Simulation summary

r2SCAN meta-GGA gives monoclinic Pd3 Zn7 [C2/m] an elastic constant (C11) of 200 GPa, an elastic constant (C12) of 117 GPa, an elastic constant (C13) of 77.8 GPa, an elastic constant (C22) of 155 GPa, an elastic constant (C23) of 130 GPa and an elastic constant (C33) of 196 GPa. r²SCAN+rVV10 gives Sr2CaAl2Sb4 [C2/m] an elastic constant (C46) of -1.8 GPa. r2SCAN meta-GGA gives monoclinic C1 Fe2 Nd2 Si2 [C2/m] an elastic constant (C46) of 6.0 GPa. r2SCAN meta-GGA predicts that orthorhombic Al1 La1 Si1 Y1 [Amm2] has an elastic constant (C11) of 127 GPa, an elastic constant (C12) of 38.7 GPa, an elastic constant (C13) of 30.2 GPa, an elastic constant (C22) of 111 GPa, an elastic constant (C23) of 43.5 GPa and an elastic constant (C33) of 133 GPa. r2SCAN meta-GGA predicts that tetragonal In1 Mg6 Zn1 [P4/mmm] has an elastic constant (C11) of 68.1 GPa, an elastic constant (C12) of 33.5 GPa, an elastic constant (C13) of 35.0 GPa, an elastic constant (C33) of 65.1 GPa, an elastic constant (C44) of 27.0 GPa and an elastic constant (C66) of 27.5 GPa. r²SCAN+rVV10 predicts that CaSnS2 [P21/m] has an elastic constant (C46) of -0.7 GPa. r2SCAN meta-GGA gives tetragonal Ag5 Ca1 F8 [I-4] an elastic constant (C11) of 103 GPa, an elastic constant (C12) of 44.8 GPa, an elastic constant (C13) of 41.4 GPa, an elastic constant (C33) of 70.3 GPa, an elastic constant (C44) of 1.1 GPa and an elastic constant (C66) of 24.5 GPa. r²SCAN+rVV10 gives monoclinic Cr1 Nb1 S5 [P21/m] an elastic constant (C11) of 66.3 GPa, an elastic constant (C12) of 26.3 GPa, an elastic constant (C13) of 15.9 GPa, an elastic constant (C22) of 155 GPa, an elastic constant (C23) of 15.4 GPa and an elastic constant (C33) of 93.2 GPa. r²SCAN+rVV10 predicts that trigonal As2 Ba3 S8 [P-3m1] has an elastic constant (C11) of 62.7 GPa, an elastic constant (C12) of 29.6 GPa, an elastic constant (C13) of 14.9 GPa, an elastic constant (C33) of 104 GPa, an elastic constant (C44) of 16.6 GPa and an elastic constant (C14) of 0.2 GPa. r²SCAN+rVV10 gives CsEuAsS3 [P21/c] an elastic constant (C11) of 47.4 GPa, an elastic constant (C12) of 17.3 GPa, an elastic constant (C13) of 17.2 GPa, an elastic constant (C22) of 48.6 GPa, an elastic constant (C23) of 19.0 GPa and an elastic constant (C33) of 38.6 GPa. r²SCAN+rVV10 gives monoclinic C13H14Cl2N2Pb [P21/m] an elastic constant (C11) of 22.0 GPa, an elastic constant (C12) of 8.4 GPa, an elastic constant (C13) of 9.1 GPa, an elastic constant (C22) of 46.6 GPa, an elastic constant (C23) of 7.3 GPa and an elastic constant (C33) of 25.3 GPa. r²SCAN+U gives cobaltaustinite (CaCo(AsO4)(OH)) an elastic constant (C44) of 46.6 GPa, an elastic constant (C55) of 46.1 GPa and an elastic constant (C66) of 45.6 GPa.